DFT results

harmonic transition-state theory on rev-vdW-DF2 run on I loss from SiI2N(C(CH3)(NCH3))(CH3)* to give SiIN(C(CH3)(NCH3))(CH3)* + I* on the Ni/Si-terminated (111) facet of NiSi (remark: this method missed its lab check on barriers) finished: lg(k_fwd/s⁻¹) at 200 °C = 11.2, lg(k_fwd/s⁻¹) at 300 °C = 11.4, lg(k_fwd/s⁻¹) at 400 °C = 11.6, lg(k_rev/s⁻¹) at 300 °C, site-normalised, unit coverages = 7.2
ωB97M-V without VV10//ωB97X-D3(BJ) run on gaseous InHMeCl, name: chlorohydrido(methyl)indium finished: molecular dipole moment = 3.35 D
r2SCAN-D4//ωB97X-D3(BJ) run on the gas-phase dissociative ionization e⁻ + Mo(iPr)Cl5 → Mo(iPr)Cl4⁺ (rearranged) + Cl + 2 e⁻ (remark: not checked against measurements) finished: thermochemical threshold at 0 K = 9.35 eV
ωB97M-V//ωB97X-D3(BJ) run on gas-phase dissociative ionization e⁻ + YCl3(NHMe2) → YCl3⁺ + HNMe2 + 2 e⁻ (remark: not checked against measurements) finished: thermochemical threshold at 0 K = 12.29 eV